Simulation summary

At the hybrid DFT (HSE06) level, monoclinic Co1 Mo1 Ni3 (Cm) shows a density of states within about 0.4 eV of the Fermi energy of 0.339 states/eV per atom, a spin polarization around the Fermi energy of -33.29 % and a largest single-site spin moment (m_max) of 1.850 μB.
At the DFT (PBEsol) level, Au2Ga (I4/mmm) shows a density of states within about 0.4 eV of the Fermi energy of 0.300 states/eV per atom, a VRH shear modulus G of 8.38 GPa, a Young's modulus (Voigt–Reuss–Hill average) of 24.59 GPa, an elastic stiffness c11 of 129.4 GPa, an elastic stiffness c12 of 121.1 GPa and an elastic stiffness c13 of 133.0 GPa.
At the DFT (r2SCAN) level, orthorhombic As1 Hf2 Sc1 (Cmcm) shows a density of states within about 0.4 eV of the Fermi energy of 0.733 states/eV per atom.
At the rev-vdW-DF2 level, Nb5RuSiGe (Pmm2) (1 + 1 superlattice) shows a density of states within about 0.4 eV of the Fermi energy of 0.538 states/eV per atom.
According to WC, LuScCu2Si2 (P-6m2) (2 + 2 superlattice) has a density of states within about 0.4 eV of the Fermi energy of 0.424 states/eV per atom.
At the WC level, tetragonal Ni1 Pt1 Ti4 (P4/nmm) (superlattice period 2 + 2) shows a density of states within about 0.4 eV of the Fermi energy of 0.837 states/eV per atom.
At the SG4 level, rhombohedral ordered Ta0.5Nb0.5S2 (R3m) (superlattice period 2 + 2) shows a density of states within about 0.4 eV of the Fermi energy of 0.545 states/eV per atom.
According to LAK, Co3Ni (C2/m) has a density of states within about 0.4 eV of the Fermi energy of 0.873 states/eV per atom, a spin polarization around the Fermi energy of -72.54 % and a largest single-site spin moment (m_max) of 1.937 μB.